DFT results

According to r2SCAN, Ta occupying Si sites at a symmetric tilt boundary in C11b MoSi2 (boundary plane (112), tilt axis [1-10]) (number of solute atoms per unit GB area = 1.22 nm⁻²) has a shortest Ta-Si distance of 2.61 Å, a shortest Ta-Mo distance of 2.76 Å, a Bader charge of the Ta solute of 1.09 e and an expansion normal to the boundary, relative to the clean one of 0.05 Å.